Computed values

compound	case	functional	remark	orders of magnitude in uptake-rate ratio, TiC(100) over HfO2, at 250 °C	orders of magnitude in uptake-rate ratio, TiC(100) over HfO2, at 400 °C	orders of magnitude in uptake-rate ratio, TiC(100) over HfO2, at 550 °C
TiC(100) (bare) versus OH-terminated a-HfO2 at 6.7 per nm²	initial uptake of MoO2Cl2 with no inhibitor, P_prec = 10 Pa	transition-state theory on r²SCAN+rVV10 (no better than guessing on published processes)	this method missed its lab check on sticking probabilities; first steps on ideal surfaces, not a film's selectivity; one patch of a glass that a learned potential made; this approach missed its lab check on selectivity; uptake on TiC(100) may be too high	0.0	0.0	0.0